DFT results

## monoclinic HfO2, calcium-tungsten pair (Ca_{Hf}–W_{Hf}), charge -2, spin 1, about C1 symmetry, nucleus: W with 7 O at 1.97 to 2.21 Å, part of the defect and with the most spin
HSE results
remark: transition-metal guests' couplings missed their lab check; the orbital term is left out, and may be large; the isotropic part lacks core polarization; in a test radical the isotropic part was over 25% off the all-electron value
dipolar hyperfine constant T(¹⁸³W) (A∥ = A_iso + 2T): 10.4 MHz

## InGaZnO4 [P2/m], W on In's site next to a vacancy of In, Ga and Zn ordered in rows, charge -1, spin 1/2, on the In site with 6 O at a mean 2.19 Å and the In site with 6 O at a mean 2.19 Å, about C1 symmetry, nucleus: W with 6 O at 1.81 to 2.16 Å, part of the defect and with the most spin
PBEsol on HSE06 geometries results
remark: transition-metal guests' couplings missed their lab check; sensitive to the k-mesh; the orbital term is left out, and may be large; the isotropic part lacks core polarization
dipolar hyperfine constant T(¹⁸³W) (A∥ = A_iso + 2T): -30.2 MHz